According to ωB97X-D3(BJ), the transition state for the protolysis reaction Zn(C$_{2}$H$_{5}$)$_{2}$ + CH$_{3}$CH(CH$_{3}$)OH → Zn(CH$_{3}$CH(CH$_{3}$)O)(C$_{2}$H$_{5}$) + C$_{2}$H$_{6}$ in the gas phase (reaction path with 2S+1 = 1) has an absolute value of the imaginary frequency of 1419 cm⁻¹, a length of the additional Zn-H bond between the two reactants of 1.85 Å, a MBO of the extra Zn–H bond between the two reactants of 0.12 and a Hirshfeld charge of the first reactant fragment of 0.11 e.
According to rev-vdW-DF2, MoO$_{2}$F$_{2}$/Mo(321) (remark: some starts fell apart, so it may be short-lived) has a shortest bond from adsorbate Mo to surface Mo of 2.59 Å, a minimum adsorbate–surface F–Mo distance of 2.14 Å, a minimum adsorbate–surface O–Mo distance of 1.98 Å, a max. Mo-F bond length (adsorbate) of 2.06 Å and a max. Mo-O bond length (adsorbate) of 2.11 Å.